orthorhombic W2OsB2 (space group Pnnm, No. 58) (r2SCAN-relaxed structure, c < a < b) was studied in DFT-HSE06, where its product of bulk resistivity and electron mean free path for current along a, with constant mean free path equals 21.3 ×10⁻¹⁶ Ω m², its ρλ along the b axis at constant λ equals 16.0 ×10⁻¹⁶ Ω m², its (ρ₀λ)_c, constant mean free path equals 11.0 ×10⁻¹⁶ Ω m² and its ρ×λ figure of merit (constant mean free path, from the isotropic average of the conductivity tensor) equals 15.0 ×10⁻¹⁶ Ω m².
Within RPBE-D3//r²SCAN+rVV10, MeOH adsorbed on dried amorphous SiO2, with strained, exposed Si and 1.4 free OH per nm² (molecular adsorption, coverage 0.69 nm⁻²) (remark: the same calculation in r2SCAN+rVV10 missed its lab check; one small patch, and a learned potential made the glass; the surface is metastable, as it has a lower form) is found to have an adsorption energy E_ads (negative = exothermic) of -1.03 eV.
The reaction Si-O + NH3 → Si-NH2 + H-O of one molecule with one Si-O bond in amorphous Al2SiO5 (at one 1.57 Å bond picked as typical, with the attacked Si bonded to 4 O, and the leaving O to 1 Si and 1 Al at an angle of 162° to the bond) was studied in transition-state theory on r²SCAN+rVV10 (remark: not checked against measurements; a learned potential made the glass; other bonds change too; includes the molecule's move from another atom, where it may react more easily; the attacked bond doesn't fully break; no tunnelling or back reaction), where its log10(A/s⁻¹) at 25 °C (ZPE term included in A) equals 14.2, its log10(A/s⁻¹) at 400 °C (ZPE term included in A) equals 13.4 and its log10(A/s⁻¹) at 900 °C (ZPE term included in A) equals 13.1.
The reaction HfCl4 → HfCl3* + Cl* at a full inhibitor layer of acetic acid (bound by AcOH + OH* → C2H3O2* + H2O; 3.8 per nm²), less one molecule per cell, on disordered RuO2 layer on Ru(0001), with 3.8 OH per nm² (a model of ruthenium's native oxide) (1.57 nm² cell) was studied in r²SCAN+rVV10 (remark: not checked against measurements; one patch of a glass that a learned potential made; the reference layer relaxed to a lower form), where its ΔETS (vs. separated reactants) equals -1.52 eV, its activation energy Ea referenced to the adsorbed state equals 0.34 eV, its ΔETS, inhibited minus uninhibited surface, each at its best site equals 0.68 eV and its reaction energy to the adsorbed products, relative to the separated reactants equals -1.53 eV.
Within LAK ΔSCF on r²SCAN geometries, an O atom (neighbours Ga at 1.86 Å (which has 4 O), In at 2.12 Å (5 O), In at 2.24 Å (6 O), In at 2.59 Å (6 O)) in amorphous oxide of In and Ga in the atomic ratio 1:1 (non-defective cell, melt-quench realization 2) (remark: not checked against measurements; a learned potential made the glass) is found to have an O 1s core-level shift (CLS) from the mean O binding energy in the pristine film of 0.13 eV.
Within r²SCAN + T-matrix and Boltzmann transport, Y_Zn in rhombohedral IGZO (ZnInGaO4) (space group R3m, No. 160) (ordered cell, q = +1, no phonon-electron scattering, n_def = 1e20 cm⁻³, isotropic average) (remark: this method missed its lab check on dopants that give free carriers; the defect's scattering is probably a little low; the real, disordered material conducts heat much less well) is found to have a κL at 200 K of 32.5 W m-1 K-1, a κL at 400 K of 14.8 W m-1 K-1 and a κL at 600 K of 9.75 W m-1 K-1.
Within PBEsol (partly with r²SCAN force constants) + T-matrix and Boltzmann transport, Ta_Zn in zincite (zinc monoxide) (charge state +3, free-carrier scattering neglected, defect concentration 1 × 10²⁰ cm⁻³, directionally averaged) (remark: the same calculation in r2SCAN missed its lab check on dopants that give free carriers; the defect's scattering is probably a little low) is found to have a lattice thermal conductivity reduction at 300 K of 58 % and an increase in thermal resistivity at 300 K of 30 m K/kW.
Within harmonic transition-state theory on r²SCAN+rVV10//rev-vdW-DF2, the reaction CH3N(CH)CCHN(CH2)CH2* → CH3N(C)CCHN(CH2)CH2* + H* on Ni-terminated δ-Ni2Si(100) (axes b < a < c) (remark: the same calculation in rev-vdW-DF2 missed its lab check on barriers) is found to have a log10 k_fwd (s⁻¹) at 200 °C of 5.9, a log10 k_fwd (s⁻¹) at 300 °C of 7.2, a log10 k_fwd (s⁻¹) at 400 °C of 8.1 and a log10 kb (s⁻¹ per site, unit coverages) at 300 °C of 10.0.
Within rev-vdW-DF2, N(CH3)2 adsorbed on Mo(321) is found to have an adsorbate net charge from Bader charge analysis of -0.51 e, an adsorbate-induced work function change, one adsorbate per 1.11 nm² of -0.41 eV and a highest harmonic vibrational frequency of the adsorbate of 2995 cm⁻¹.
Within CCSD(T)//PBE0-D3(BJ), the gas-phase reaction Sn(iPr)(NMe2)3 + H2O → Sn(NMe2)3(OH) + C3H8 (remark: not checked against measurements) is found to have a reaction enthalpy at 298 K of -42.3 kJ/mol.
the reaction CH3CHC(O)CHCCHCHCH* + O* → CH3CHC(O)CHCCHCHC* + OH* on Ru(0001) was studied in rev-vdW-DF2, where its breaking C-H bond distance at the TS equals 1.49 Å, its H-O bond length in the transition state (forming bond) equals 1.31 Å, its TS imaginary mode frequency with a frozen slab (absolute value) equals 1618 cm⁻¹, its net Bader charge on the adsorbate in the activated complex equals -1.98 e and its zero-point energy contribution to the forward activation barrier equals -0.14 eV.
Within DFT-r2SCAN, a vacancy of O in alpha-Al2O3 (space group R-3c) (net spin 1 μB at charge -1 and 0 μB at charge -2) (remark: one charge is never the lowest (negative U); one charge would lose its carrier to a band; such values missed their lab check) is found to have an E(q = -1, Req of q = -2) − E(q = -1, Req of q = -1) of 1.46 eV, a SHR in charge state -1, from the geometry of charge state -2 of 27, a 1D effective phonon energy ħΩ, charge -1, -1/-2 CCD of 45 meV, a 1D effective phonon energy ħΩ, charge -2, -1/-2 CCD of 46 meV and a 0 K emission peak width (FWHM) for capture of a VBM hole by the -2 charge state of 0.71 eV.
Within DFT-r2SCAN, an O atom (bonded to 4 In; 3.91 Å from the defect) at an O vacancy (charge 0; the missing O was bonded to 1 In and 2 Ga; nearest metals Ga at 1.4 Å, In at 1.9 Å, Ga at 2.0 Å, In at 3.5 Å and In at 3.6 Å) in a-InGaZnO (In:Ga:Zn = 4:1:1) (remark: not checked against measurements; a learned potential made the glass; with the core hole its sign may differ) is found to have an initial-state O 1s binding energy relative to the average for oxygen in the defect-free film of 0.31 eV and an O 1s BE shift (initial state only, same atom, defective minus pristine) of -0.13 eV.
Within HSE06+D3(BJ)//r²SCAN+rVV10, an isolated Pt adatom on the clean p(2×2) buckled-dimer Ge(100) surface (surface reactions not excluded) (remark: the same calculation in r2SCAN+rVV10 missed its lab check; an atom lies within the surface; it reacts with the surface, and a lower structure may well be missing) is found to have a single-atom adsorption strength relative to the gas-phase atom (higher = more strongly bound) of 4.89 eV.
tetragonal (P42/nmc) Hf0.5Zr0.5O2 with La on 3.12% of the cation sites and Ta on 3.12% of the cation sites (stress-free, one quasi-random Hf15Zr15LaTaO64 cell) was studied in HSE06 on r²SCAN+rVV10 geometries (remark: not checked against measurements), where its E_HOMO − E_HOMO(polar Pca2_1 phase), anion-aligned equals -0.15 eV and its E_CBM − E_CBM(polar Pca21 phase), aligned at the anions equals 0.12 eV.
H interstitial in amorphous In-Ga-Zn-O (In:Ga:Zn = 1:1:2) (162-atom model no. 3) was studied in r²SCAN + transition-state theory (remark: a learned potential made the glass; the activation energy is too high, to judge by measurements), where its common logarithm of the defect's diffusion coefficient in cm² s⁻¹, charge state +1, 100 °C equals -15.0, its common logarithm of the defect's diffusion coefficient in cm² s⁻¹, charge state +1, 200 °C equals -12.2, its common logarithm of the defect's diffusion coefficient in cm² s⁻¹, charge state +1, 300 °C equals -10.3 and its common logarithm of the defect's diffusion coefficient in cm² s⁻¹, charge state +1, 400 °C equals -9.0.
C on N's site next to a vacancy of Al in wurtzite AlN (space group P63mc) (charge -1, spin 1/2, about Cs symmetry, nucleus: Al with 4 N at 1.86 to 1.89 Å, 1.89 Å from the atom with the most spin) was studied in PBEsol on HSE06 geometries (remark: this charge is never the stable one; the isotropic part lacks core polarization), where its a_iso(²⁷Al) equals -18.1 MHz and its ²⁷Al dipolar hyperfine coupling b (A∥ = a_iso + 2b) equals 0.94 MHz.
gaseous SnCl3(SMe) (name: trichloro(methanethiolato)tin) was studied in B2GP-PLYP-D3(BJ)//ωB97X-D3(BJ) (remark: not checked against measurements), where its vertical IP equals 9.82 eV, its AIE equals 9.32 eV, its vertical EA equals 0.95 eV, its adiabatic electron affinity equals 2.12 eV and its vertical electron detachment energy of the anion equals 3.40 eV.
Within r²SCAN+rVV10, antipolar orthorhombic (Pbca) HfO2 with Al on 6.25% of the cation sites and compensating vacancies on 1.56% of the O sites (clamped to the polar phase's (001) plane at -1% biaxial strain, in its own lowest orientation, one quasi-random Hf30Al2O63 cell) is found to have a volume per cation of 32.25 Å^3 and an in-plane film stress, averaged over the two in-plane directions (tensile > 0) of -2.4 GPa.
Within r²SCAN+rVV10, a 7-layer stack of BN in Ab Bc Ca Ab Bc Ca Ab stacking (sites lettered from the bottom, anions in capitals) (remark: not checked against measurements) is found to have an interlayer binding energy per interface of 21.80 meV Å⁻².
Within ωB97M-V//ωB97X-D3(BJ), the gas-phase dissociation WF5(OH)⁺ → WF5⁺ + OH (remark: not checked against measurements) is found to have a ΔE_diss(0 K) of 1.26 eV.
Within HSE06-D3//r²SCAN+rVV10, SnCl4 adsorbed at the bare (101) facet of anatase-phase TiO2 (molecular adsorption, coverage 0.86 nm⁻²) (remark: not checked against measurements) is found to have an adsorption energy E_ads (negative = exothermic) of -1.72 eV.
F_i in monoclinic zirconium(IV) oxide (space group P2_1/c, No. 14) (N↑ − N↓ equivalent to 2 μB at q = +1 and 1 μB at q = 0, higher-lying local minimum at q = +1) was studied in DFT-HSE06 (remark: the same atoms are lower as another defect; such values missed their lab check), where its E(q = +1, Req of q = 0) − E(q = +1, Req of q = +1) equals 0.55 eV, its SHR in charge state +1, from the geometry of charge state 0 equals 12, its 1D effective phonon energy ħΩ, charge +1, +1/0 CCD equals 32 meV, its E(q = 0, Req of q = +1) − E(q = 0, Req of q = 0) equals 1.20 eV, its SHR in charge state 0, from the geometry of charge state +1 equals 28 and its 1D effective phonon energy ħΩ, charge 0, +1/0 CCD equals 37 meV.
Within PBE0-D3(BJ)/SMD//B3LYP-D4, aqueous-phase scission of the silicon–oxygen bond in SiF3-OSi(OH)F2 (a molecular model for SiO2) by the HF2⁻ ion (3 additional explicit water molecules, 1 M etchant, associative mechanism) (remark: this method missed its lab check) is found to have a Gibbs free energy of activation ΔG‡ at 25 °C for the greatest climb from the reactants or any previously reached minimum of 23.1 kJ/mol and a base-10 logarithm of the per-bond Eyring rate in s⁻¹ at 25 °C and an etchant concentration of 1 mol L⁻¹ of 8.7.